Formula; Symmetry; Case; Theory; Remark; E_form [eV per atom]
FeSrNO2; P4/mmm; -; DFT (PBEsol); doubtful: it includes the strain energy of another functional's geometry; -1.32
RbInH2O2; Amm2; -; rev-vdW-DF2; -; -1.07
intermetallic Na2CdPb; F-43m; -; DFT-LDA; -; -0.25
indium vanadium oxide InV3O8; Pnnm; -; PBE+U; -; -2.33
Ge2SnSe2Te; Imm2; -; DFT (PBEsol); -; -0.24
rubidium copper tantalum nitride RbCuTaN2; P-4m2; -; MACE-MPA-0 (machine-learned potential); -; -0.32
cobalt nickel silicide CoNiSi4; P4/mmm; -; DFT (PBEsol); -; -0.56
GeSi3O8; P321; P321 ordering, 12% unlike pairs; LAK; doubtful: it includes the strain energy of another functional's geometry; -2.71